At the r2SCAN+rVV10 level, MgF2 (100) grown on TlCl (110), lattice match 2 shows a work per unit area to separate the interface into two free surfaces of 0.343 J m-2, a shortest distance across the interface of 2.59 angstrom and an interface dipole Δ of 1.02 eV.
At the r2SCAN+rVV10 level, Pm-3m KTaO3(110) on Pm-3m BaSnO3(110), fit 2 shows a work per unit area to separate the interface into two free surfaces of 3.11 J m-2, a shortest distance across the interface of 1.98 angstrom and an interface dipole Δ of 0.335 eV.